Calculated properties

When amorphous La83Al17 oxide is calculated with r²SCAN with HSE06's shift (remark: a learned potential made the glass), the calculated optical gap E_opt from Tauc extrapolation is 5.06 eV and the refractive index n at λ = 633 nm is 2.033.
We ran r²SCAN on Ni–Zr–Si glass (83 at.% Ni, 8 at.% Zr and 9 at.% Si) (remark: a learned potential made the glass) and found that its mass density is 8.445 g/cm^3, its mean coordination is 12.1, its average nearest-neighbor bond length is 2.522 Å and its ΔEf is -0.173 eV atom⁻¹.
We ran r²SCAN+rVV10 on amorphous As21Se50Te29 (remark: a learned potential made the glass) and found that its mass density is 4.847 g/cm^3, its Young's modulus E is 15.5 GPa, its mean coordination is 2.27, its average nearest-neighbor bond length is 2.524 Å and its ΔEf is 0.0367 eV atom⁻¹.
When amorphous zirconium titanium oxide (Ti/(Zr+Ti) = 0.23) is calculated with r²SCAN+rVV10 (remark: a learned potential made the glass), the mass density is 5.285 g/cm^3, the Young's modulus E is 144 GPa, the average coordination number of the cations is 6.53, the average nearest-neighbor bond length is 2.107 Å and the ΔEf is -3.59 eV atom⁻¹.
When amorphous silicon-carbon-nitrogen (57 at.% Si, 7 at.% C and 36 at.% N, mass density 2.334 g cm⁻³) is calculated with r²SCAN+rVV10 (remark: a learned potential made the glass), the Young's modulus E is 147 GPa, the average nearest-neighbor bond length is 1.934 Å, the ΔEf is -0.486 eV atom⁻¹ and the pressure is -6.4 GPa.
When amorphous Si65Mg35 oxide is calculated with r²SCAN+rVV10 (remark: a learned potential made the glass), the mass density is 2.579 g/cm^3, the Young's modulus E is 82.0 GPa, the average coordination number of the cations is 4.22, the average nearest-neighbor bond length is 1.775 Å and the ΔEf is -2.96 eV atom⁻¹.
When amorphous Si62Mg38 oxynitride with 7% N is calculated with HSE06 (remark: a learned potential made the glass), the calculated band gap (tail states included) is 4.57 eV.
When amorphous Hf-Si-O-N (cation ratio Hf:Si = 74:26, N/(N+O) = 0.11) is calculated with r²SCAN (remark: a learned potential made the glass), the static relative permittivity is 13.7.
When amorphous Al0.4Ga0.3Zn0.2Mg0.1Ox is calculated with r²SCAN (remark: a learned potential made the glass), the static relative permittivity is 9.20.
When amorphous Si–Se (29 at.% Si and 71 at.% Se) is calculated with r²SCAN (remark: a learned potential made the glass), the static relative permittivity is 5.98.
We ran r²SCAN+D3 on amorphous As–Te–Se (25 at.% As, 51 at.% Te and 24 at.% Se) (remark: a learned potential made the glass) and found that its calculated band gap excluding tail states is 1.10 eV.
When amorphous Nb78Ta15Ti7 oxide is calculated with r²SCAN+rVV10 (remark: a learned potential made the glass), the mass density is 4.710 g/cm^3, the Young's modulus E is 76.4 GPa, the average coordination number of the cations is 5.59, the average nearest-neighbor bond length is 1.959 Å and the ΔEf is -2.90 eV atom⁻¹.
When amorphous La0.62Nb0.38Ox is calculated with r²SCAN with HSE06's shift (remark: a learned potential made the glass), the calculated optical gap E_opt from Tauc extrapolation is 4.70 eV and the refractive index n at λ = 633 nm is 2.086.
When amorphous Si-Mg-O-N (cation ratio Si:Mg = 90:10, N/(N+O) = 0.27) is calculated with HSE06 (remark: a learned potential made the glass), the calculated band gap (tail states included) is 4.69 eV.
When amorphous Ge–Sb–Te–Se (14 at.% Ge, 25 at.% Sb, 12.8 at.% Te and 48.2 at.% Se) is calculated with r²SCAN+D3 (remark: a learned potential made the glass), the calculated band gap excluding tail states is 1.50 eV.
When amorphous Hf64Si26Al10 oxide is calculated with r²SCAN with HSE06's shift (remark: a learned potential made the glass), the calculated optical gap E_opt from Tauc extrapolation is 5.73 eV and the refractive index n at λ = 633 nm is 1.915.
When amorphous Sb47Ge23Te30 is calculated with r²SCAN with HSE06's shift (remark: a learned potential made the glass), the refractive index n at λ = 1550 nm is 5.457.
We ran r²SCAN on amorphous Ni–P–N (65 at.% Ni, 19 at.% P and 16 at.% N) (remark: a learned potential made the glass) and found that its mass density is 7.019 g/cm^3, its mean coordination is 9.57, its average nearest-neighbor bond length is 2.373 Å and its ΔEf is -0.130 eV atom⁻¹.
When amorphous Al-Si-Zr-O-N (cation ratio Al:Si:Zr = 80:12:8, N/(N+O) = 0.39) is calculated with r²SCAN (remark: a learned potential made the glass), the static relative permittivity is 10.4.
We ran r²SCAN+rVV10 on amorphous Ta0.71Al0.29Ox (remark: a learned potential made the glass) and found that its mass density is 6.603 g/cm^3, its Young's modulus E is 98.4 GPa, its average coordination number of the cations is 5.20, its average nearest-neighbor bond length is 1.914 Å and its ΔEf is -3.06 eV atom⁻¹.
When amorphous As–Te–Se (31 at.% As, 17 at.% Te and 52 at.% Se) is calculated with r²SCAN with HSE06's shift (remark: a learned potential made the glass), the refractive index n at λ = 1550 nm is 3.232.
When amorphous Ge–Te–S (14 at.% Ge, 62 at.% Te and 24 at.% S) is calculated with r²SCAN with HSE06's shift (remark: a learned potential made the glass), the refractive index n at λ = 1550 nm is 4.047.
When amorphous Si0.49Sr0.27B0.24Ox is calculated with r²SCAN+rVV10 (remark: a learned potential made the glass), the mass density is 2.965 g/cm^3, the Young's modulus E is 54.3 GPa, the average coordination number of the cations is 4.63, the average nearest-neighbor bond length is 1.994 Å and the ΔEf is -2.99 eV atom⁻¹.
When amorphous In52Sn48 oxide is calculated with r²SCAN (remark: a learned potential made the glass), the static relative permittivity is 15.8.